According to ωB97M-V/SMD//B3LYP-D4, water-induced Si–C bond rupture in a low-κ organosilicate modeled as a SiF<sub>3</sub>-CH<sub>3</sub> cluster in aqueous solution (in water alone, 1 additional explicit solvent water, associative mechanism) (remark: this method missed its lab check) has a Gibbs free energy of the intermediate (adduct) relative to the separated reactants at 25 °C of 31.2 kJ/mol and a G<sub>rel</sub> of TS2 (Si–C scission + 2 H transfers, 25 °C, zero at isolated reactants) of 163.8 kJ/mol.